First-principles data

We ran GGA-PBEsol on a periodic (110) heterostructure of alternating B1-phase MgO and CaO layers (2 and 2 cation planes in turn, stress-free, space group Pmmn, pseudocubic axes a ≤ b, single domain at 0 K and fixed strain) (remark: not checked against measurements; r2SCAN+rVV10 misses the rise in permittivity seen in real (Be,Mg)O films) and found that its mean static permittivity is 22.4, its static permittivity normal to the layers is 12.8, its static permittivity along a is 13.2, its static permittivity along b is 13.2 and its static permittivity along c is 40.8.

When the reaction CH4* → CH3* + H* on Al-terminated RuAl(100) is calculated with harmonic transition-state theory on optB88-vdW//rev-vdW-DF2 (remark: the same calculation in rev-vdW-DF2 missed its lab check on barriers), the log10 of the forward rate constant in s⁻¹ (200 °C) is -4.7, the log10 of the forward rate constant in s⁻¹ (300 °C) is -2.1, the log10 of the forward rate constant in s⁻¹ (400 °C) is -0.3, the log10 of the backward rate constant in s⁻¹ (300 °C, per site at unit coverages) is -1.5 and the log10 of the reaction probability per collision from the gas (300 °C) is -13.3.

When Ru(EtCp)2 adsorbed on 4H-SiC(0001), with one OH on each top Si atom (molecular adsorption, coverage 1.02 nm⁻²) is calculated with r²SCAN+rVV10 (remark: an idealized termination), the deformation energy of the surface is 0.02 eV, the deformation energy of the adsorbate is 0.02 eV, the interaction energy of the deformed adsorbate and surface is -0.76 eV and the nonlocal dispersion term of the adsorption energy is -0.62 eV.

We ran r²SCAN ΔSCF on a Ga atom (neighbours O at 1.82, 1.85 and 1.88 Å; H at 1.69 Å; nearest metal In at 2.98 Å; 1.69 Å from the defect) at an O vacancy holding one H (charge -1; as H on metal; the missing O was bonded to 1 In and 2 Ga; nearest metals Ga at 1.8 Å, In at 2.1 Å, Ga at 2.7 Å, In at 3.2 Å and Zn at 3.3 Å) in amorphous mixed oxide of indium, gallium and zinc in the atomic proportions 2:1:1 (remark: not checked against measurements; a learned potential made the glass; it may ionize in a larger cell; metals trap two of the electrons, and in HSE06 such forms are almost never as stable as charge +1; includes a lasting rearrangement of the glass; without the cell's charged background, about 0.2 eV higher per unit of positive charge) and found that its core-level Ga 2p binding-energy shift (relative to its element's mean in the defect-free film) is 0.29 eV.

When a pair of neutral C and Cl atoms in vacuum (spin treatment: unrestricted, state: lowest found) is calculated with scalar-relativistic r²SCAN, the net number of unpaired spins (0.8 Å apart) is 1, the net number of unpaired spins (0.9 Å apart) is 1, the net number of unpaired spins (1 Å apart) is 1, the net number of unpaired spins (1.1 Å apart) is 1, the net number of unpaired spins (1.2 Å apart) is 1 and the net number of unpaired spins (1.3 Å apart) is 1.

We ran transition-state theory on HSE06-D3(BJ)//r²SCAN+rVV10 on the reaction SiH3CH3(g) → SiH2CH3* + H* (dissociative adsorption; SiH2CH3 goes to the As atom and H to the Si atom) at the two atoms of one dimer (bare Si and bare As) on adsorbate-free Si(001)-(2×1) (2.36 nm² slab cell) (remark: r2SCAN+rVV10 missed its lab check on barriers; its electronic state is in doubt) and found that its log10 of the rate of crossing the barrier in s⁻¹ (from the gas at 1 Torr, per free site, 400 °C) is 0.6, its log10 of the rate of crossing the barrier in s⁻¹ (from the gas at 1 Torr, per free site, 600 °C) is 0.9, its log10 of the rate of crossing the barrier in s⁻¹ (from the gas at 1 Torr, per free site, 800 °C) is 1.1, its log10 of the rate of crossing the barrier in s⁻¹ (from the gas at 1 Torr, per free site, 1000 °C) is 1.3, its log10 of the rate constant of crossing the barrier in s⁻¹ (from the adsorbed state, 400 °C) is 6.7 and its log10 of the rate constant of crossing the barrier in s⁻¹ (from the adsorbed state, 600 °C) is 7.9.

We ran LDA on antimony-doped tetragonal HfO2 (space group P42/nmc) with Sb on 18.8% of its cation sites and compensating vacancies on 4.69% of its O sites (fully relaxed Hf26Sb6O61 supercell, one special quasi-random structure) (remark: the same calculation in r2SCAN+rVV10 missed its lab check; the tetragonal cell is distorted, and is tetragonal only on average) and found that its mean static permittivity (at fixed strain) is 29.5, its lowest principal static permittivity (at fixed strain) is 24.1, its middle principal static permittivity (at fixed strain) is 31.4 and its highest principal static permittivity (at fixed strain) is 32.8.

We ran ωB97M-V//ωB97X-D3(BJ) on Cl + SiH2I2 → HCl + SiHI2 (abstraction, gas phase) and found that its Eckart tunneling factor at the highest transition state (100 °C) is 1, its Eckart tunneling factor at the highest transition state (200 °C) is 1, its Eckart tunneling factor at the highest transition state (300 °C) is 1 and its Eckart tunneling factor at the highest transition state (400 °C) is 1.

When the H3PO4-assisted Si-O hydrolysis step in aqueous etching of SiO2 (modeled by the Si(OSiH3)F2-OSiH3 cluster) (with 3 extra explicit water molecules and 1 M etchant, via an associative route) is calculated with ωB97M-V/C-PCM//B3LYP-D4 (remark: this method missed its lab check; in ωB97M-V/SMD it lies below a neighboring minimum, so is no barrier from that side), the Gibbs energy of the second transition state relative to the separated reactants (H transfer, 25 °C) is 53.1 kJ/mol, the Gibbs energy of the third transition state relative to the separated reactants (H transfer, 25 °C) is 45.4 kJ/mol and the Gibbs energy of the fourth transition state relative to the separated reactants (Si-O breaks, 25 °C) is 59.0 kJ/mol.

We ran transition-state theory on ωB97M(2)//PBE0-D3(BJ) with Lindemann falloff on the gas-phase reaction Al(dmap)I2 → Al(CH3N(CH2)CH3)I2 + CH3CHO (dmap: 1-dimethylamino-2-propoxide) (remark: the same calculation in ωB97M-V missed its lab check on main-group rates; the saddle lies below the separated products) and found that its log10 of the rate constant in s⁻¹ (300 °C, in 100 Pa of N2) is -10.2.

We ran r²SCAN on tetragonal dimolybdenum nitride (remark: not checked against measurements; the lattice has imaginary phonons at 295 K in one or more functionals) and found that its Fermi surface area summed over both spins is 37.4 Å⁻², its mean Fermi velocity is 4.63 ×10⁵ m/s and its density of states at the Fermi level is 0.666 states/(eV atom).

We ran rev-vdW-DF2 on CH2CO* + O* -> CHCO* + OH* on W (110) (remark: not checked against measurements) and found that its reaction energy (each species adsorbed separately) is 0.57 eV.